Calculated properties

Compound & Space group & System & experiment & Functional & Remark & Result \\
\hline
Al2CuAuO4 & P-6m2, No. 187 & P = 4 GPa & - & HSE06 & - & calculated smallest direct gap 2.706 eV \\
Al2Sc3N5 & R-3m, No. 166 & under biaxial strain of +1% in the (0001) plane & - & SCAN0 & - & calculated smallest direct gap 3.887 eV \\
H6O2ICl & R3m & - & - & HSE12s & - & calculated smallest direct gap 5.669 eV \\
Ag4IClBr2 & I-4, No. 82 & - & - & HSE06 & - & calculated smallest direct gap 2.497 eV; hole mass (harmonic mean over directions) 0.686 m_e \\
NaSr2LaSe4 & P2/m & -0.5% biaxial strain in the (001) plane & - & PBEsol & - & calculated smallest direct gap 1.385 eV \\
SbGa3Se4Te2 & Cm & - & - & GW (G0W0 from HSE06) & - & calculated smallest direct gap 2.159 eV \\
SnCdCu2S2Se2 & Fmm2, No. 42 & constrained to the Cu2CdGeS2Se2 lattice & - & LDA & doubtful: the gap is so narrow that the bands may be crossed or inverted & calculated smallest direct gap 0.128 eV \\
MgCaSeS & Amm2, No. 38 & - & - & r²SCAN & - & calculated smallest direct gap 3.299 eV \\
Mg2STe & P3m1 & -1% uniaxial strain along [0001] & - & PBEsol & - & calculated smallest direct gap 1.500 eV \\
SnBeLi2Se4 & I-4, No. 82 & - & - & TM & - & calculated smallest direct gap 2.151 eV \\
TiCu4Te4 & I-42m, No. 121 & P = 4 GPa & - & DSH & - & calculated smallest direct gap 2.021 eV \\
In2Zn3O6 & R3m, No. 160 & - & In2Zn3O6 (lamellar, wurtzite-type ZnO slabs interspersed with InO3 lamella, R-3m): band gap = 2.6 eV & DD-r2SCANH & - & calculated smallest direct gap 3.041 eV \\